- WAu2 (space group Immm): PET-OMat-S (machine-learned potential) volume per atom 17 Å^3/atom
- Mn2Hg2STe3 (space group R3m): hybrid DFT (HSE06) calculated energy gap 0.0 eV
- MgHfPd2 (space group Fm-3m), biaxially strained by +3% in the (111) plane, cell otherwise fixed: DFT (r2SCAN) ⟨dNN⟩ 2.801 Å, shortest center-to-vertex distance in the Mg coordination polyhedron 2.798 Å, maximum first-shell Mg–neighbour separation r_max 2.882 Å
- Hf3PtSe6Te2 (space group P2/m): DFT (r2SCAN) (remark: doubtful: it includes the strain energy of another functional's geometry) formation energy -1.2 eV atom⁻¹
- ordered Hg0.8Mg0.2S0.8Te0.2 (space group Imm2): DFT (r2SCAN) (remark: without LO-TO splitting) highest optical phonon frequency at Γ 340 cm⁻¹
- Cs4TlBr5 (space group I4): MACE-MPA-0 (machine-learned potential) formation energy -1.7 eV atom⁻¹
- LaSn (space group P2_1/m): hybrid DFT (HSE06) calculated energy gap 0.0 eV
- Ba2Cu2STeSe (space group Cm), +2% isotropic strain within the (001) plane: r2SCAN+D3(BJ)-ATM ΔE vs. the undeformed cell 4.256 meV/atom, average in-plane stress (σxx + σyy)/2 (tensile > 0) 1.276 GPa
- Hf2AlN (space group C2/m): hybrid DFT (HSE06) N(E) within ~0.4 eV of EF 0.294 states/eV per atom
- Ba3Ti2O7 (space group I4/mmm): rigid-ion Morse (force field) volume per atom 14 Å^3/atom
- La3Te2S (space group P-3m1), at a pressure of 6 GPa: HISS volume per atom 29 Å^3/atom
- TaVIr2O8 (space group Immm): DFT-PBEsol wavenumber of the lowest-lying optical phonon at the Brillouin zone centre (negative if imaginary) 44.15 cm⁻¹
- PbF4 (space group I4_1/amd): HSE06+BSE index of refraction at 589 nm (excitons included) 1.945
- CdZn5SSe5 (space group Cm), +2.4% shear strain between [001] and [010]: DFT (LDA) ΔE vs. the undeformed cell 0.997 meV/atom, shear component of the stress tensor 0.601 GPa
- HfTiSnO6 (space group P312), at a pressure of 3 GPa: DFT-PBEsol static dielectric constant 32
- Yb4AgPt3Sb4 (space group P-43m): DFT-PBEsol formation energy -0.9 eV atom⁻¹